Computed values

| Crystal | Space group | Case | Theory | Remark | Result |
|---|---|---|---|---|---|
| SnSi3 | Imm2, No. 44 | - | HSE | - | computed smallest direct gap 0.780 eV |
| MgHf2B6 | P6/mmm | - | PET-MAD-S 1.6 (machine-learned potential) | - | shear modulus (Hill average) 155.5 GPa; Young's modulus (Hill average) 356.9 GPa; elastic constant C11 396.4 GPa; elastic constant C12 80.23 GPa; elastic constant C13 61.01 GPa; elastic constant C33 331.5 GPa |
| HfZr2PbO8 | I-42m, No. 121 | under 10 GPa | GGA-PBEsol | - | static dielectric constant 41.1 |
| Pb3TeSe8 | R-3m, No. 166 | - | r2SCAN+rVV10 | - | formation energy -0.10 eV per atom |
| HgCd3S2Te2 | P3m1, No. 156 | constrained to the HgZn3S2Te2 lattice | r²SCAN | without LO-TO splitting | highest zone-center phonon frequency 336 cm⁻¹ |
| Hf2RuTiO8 | Cmmm, No. 65 | - | r²SCAN | - | net magnetic moment 0.17 μB per atom |
| Cs2Na2SIBr | I4mm, No. 107 | - | GGA-PBEsol | doubtful | hole mass (harmonic mean over directions) 2.209 m_e |
| Cu3O | P-31m, No. 162 | under 3 GPa | HSE | - | volume 10.8 Å³ per atom |
| Sc3Ag2Zn | P4/mmm, No. 123 | - | GGA-PBEsol | without LO-TO splitting | highest zone-center phonon frequency 211 cm⁻¹ |
| PtCoO2 | R-3m | - | GGA-PBEsol | - | elastic Debye temperature 466.0 K |
| SnSiGe2 | Pmc2_1, No. 26 | - | HSE | - | volume 24.7 Å³ per atom |
| Li4SrSb2 | R-3m | - | SCAN0 | - | computed band gap 2.05 eV |